First-principles data

a-SiO₂ with a surface OH coverage of 4.1 per nm², reaction O-H* + MoO2Cl2 → O-MoO2Cl* + HCl at a full inhibitor layer of hexamethyldisilazane (bound by SiMe3(NHSiMe3) + H* → SiC3H9* + SiC3H11N; 2.8 per nm²), less one molecule per cell,, surface cell area 1.45 nm², p = 10 Pa by transition-state theory on HSE06-D3(BJ)//r²SCAN+rVV10 (remark: not checked against measurements; one patch of a glass that a learned potential made; the slab has a lower form; with estimated vibrations) → Arrhenius parameter Ea for the rate constant from the adsorbed state at 400 °C 0.73 eV, log k (base 10, k in s⁻¹) for the surface reaction from the adsorbed state at 400 °C 6.8, log10(k_−1/s⁻¹) for the reverse step at 400 °C 8.5, Arrhenius activation energy for desorption of the gaseous product at 400 °C 0.38 eV, log10 of the desorption rate constant of the gaseous product in s⁻¹ at 400 °C 12.2, log10 of the reaction probability per surface collision at 400 °C -5.7